First-principles data

ωB97X-D3(BJ) run on gaseous MgCl(SMe)⁺, doublet, cation of: chloro(methanethiolato)magnesium finished: Hirshfeld atomic charge of Mg = 0.82 e, Hirshfeld atomic charge of Cl = -0.28 e, Hirshfeld charge on the methanethiolato ligand = 0.45 e, Mg Hirshfeld spin population = 0.03, Cl Hirshfeld spin population = 0.00, Hirshfeld spin population on the methanethiolato ligand = 0.97
ωB97X-D3(BJ) run on gaseous MgCl(OEt), name: chloro(ethoxo)magnesium finished: Hirshfeld atomic charge of Mg = 0.76 e, Hirshfeld atomic charge of Cl = -0.36 e, Hirshfeld partial charge of the ethoxo group = -0.39 e
ωB97X-D3(BJ) run on gaseous Mg(OMe), name: methoxomagnesium finished: Hirshfeld atomic charge of Mg = 0.42 e, total Hirshfeld charge of the OCH₃ ligand = -0.42 e, Mg Hirshfeld spin population = 0.97, methoxido ligand spin population from Hirshfeld analysis = 0.03
ωB97X-D3(BJ) run on gaseous Mg(CF3)Cl⁻, doublet, anion of: chloro(trifluoromethyl)magnesium finished: Hirshfeld atomic charge of Mg = 0.07 e, Hirshfeld partial charge of the trifluoromethyl (CF₃) ligand = -0.57 e, Hirshfeld atomic charge of Cl = -0.49 e, Mg Hirshfeld spin population = 0.86, sum of Hirshfeld atomic spin populations over the trifluoromethyl ligand = 0.09, Cl Hirshfeld spin population = 0.05
ωB97X-D3(BJ) run on gaseous MgH2⁻, doublet, anion of: magnesium dihydride (remark: the ion is at best metastable) finished: Hirshfeld atomic charge of Mg = -0.34 e, per-atom H Hirshfeld charge = -0.33 e, Mg Hirshfeld spin population = 0.90, Hirshfeld spin population on each H atom = 0.05
ωB97X-D3(BJ) run on gaseous MgEt(NH2), name: amido(ethyl)magnesium finished: Hirshfeld atomic charge of Mg = 0.68 e, ethyl ligand charge (Hirshfeld) = -0.32 e, net Hirshfeld charge on the amido (NH2) group = -0.36 e
ωB97X-D3(BJ) run on gaseous MgBr2, name: magnesium dibromide finished: Hirshfeld atomic charge of Mg = 0.65 e, per-atom Br Hirshfeld charge = -0.32 e
ωB97X-D3(BJ) run on gaseous Mg(NEtMe)(OH)⁺, doublet, cation of: (ethylmethylamido)(hydroxo)magnesium finished: Hirshfeld atomic charge of Mg = 0.80 e, Hirshfeld charge of the ethylmethylamido group = 0.55 e, total Hirshfeld charge on the hydroxido ligand = -0.35 e, Mg Hirshfeld spin population = 0.03, ethylmethylamido Hirshfeld spin population = 0.97, integrated spin density on the OH ligand (Hirshfeld partitioning) = 0.00
ωB97X-D3(BJ) run on gaseous Mg(NH2)(OtBu)⁺, doublet, rearranged, cation of: amido(tert-butoxo)magnesium finished: Hirshfeld atomic charge of Mg = 0.81 e, Mg Hirshfeld spin population = 0.03
ωB97X-D3(BJ) run on gaseous Mg(vinyl)2⁻, doublet, anion of: divinylmagnesium finished: Hirshfeld atomic charge of Mg = 0.05 e, least positive Hirshfeld charge on one vinyl ligand = -0.54 e, most positive Hirshfeld charge on one vinyl ligand = -0.51 e, Mg Hirshfeld spin population = 0.80, lowest Hirshfeld spin population on one vinyl ligand = 0.09, highest Hirshfeld spin population on one vinyl ligand = 0.11
ωB97X-D3(BJ) run on gaseous MgCp(SH)⁺, doublet, cation of: (cyclopentadienyl)(sulfanyl)magnesium finished: Hirshfeld atomic charge of Mg = 0.62 e, Hirshfeld partial charge on the cyclopentadienyl (Cp) ligand = 0.58 e, Hirshfeld charge of the sulfanyl group = -0.20 e, Mg Hirshfeld spin population = 0.05, Hirshfeld spin on Cp = 0.92, Hirshfeld spin population on the sulfanyl ligand = 0.03
ωB97X-D3(BJ) run on gaseous MgCl, name: magnesium monochloride finished: Hirshfeld atomic charge of Mg = 0.40 e, Hirshfeld atomic charge of Cl = -0.40 e, Mg Hirshfeld spin population = 0.93, Cl Hirshfeld spin population = 0.07
ωB97X-D3(BJ) run on gaseous Mg(OH)(OtBu)⁻, doublet, anion of: (tert-butoxo)(hydroxo)magnesium finished: Hirshfeld atomic charge of Mg = 0.04 e, total Hirshfeld charge on the hydroxido ligand = -0.47 e, Hirshfeld partial charge of the tert-butoxo ligand = -0.57 e, Mg Hirshfeld spin population = 0.90, integrated spin density on the OH ligand (Hirshfeld partitioning) = 0.06, Hirshfeld spin on the OC(CH3)3 fragment = 0.04
ωB97X-D3(BJ) run on gaseous MgCl(SH)⁺, doublet, cation of: chloro(sulfanyl)magnesium finished: Hirshfeld atomic charge of Mg = 0.85 e, Hirshfeld atomic charge of Cl = -0.27 e, Hirshfeld charge of the sulfanyl group = 0.42 e, Mg Hirshfeld spin population = 0.03, Cl Hirshfeld spin population = 0.00, Hirshfeld spin population on the sulfanyl ligand = 0.97
ωB97X-D3(BJ) run on gaseous Mg(thd)⁺, singlet, cation of: (2,2,6,6-tetramethyl-3,5-heptanedionato)magnesium finished: Hirshfeld atomic charge of Mg = 1.07 e, Hirshfeld charge on the 2,2,6,6-tetramethyl-3,5-heptanedionato ligand = -0.07 e
ωB97X-D3(BJ) run on gaseous Mg(NMe2)⁺, triplet, cation of: (dimethylamido)magnesium (remark: a ground state's spin is unsure) finished: Hirshfeld atomic charge of Mg = 0.65 e, net Hirshfeld charge on the dimethylamide ligand = 0.35 e, Mg Hirshfeld spin population = 0.95, Hirshfeld spin on the dimethylamide ligand = 1.05